{"compound": "BaLa2Se4", "space_group": "I-42d", "system": "at 600 K", "method": "r²SCAN+rVV10", "ω at 50% κ_ph accumulation [cm^-1]": 43, "ω at 90% κ_ph accumulation [cm^-1]": 124}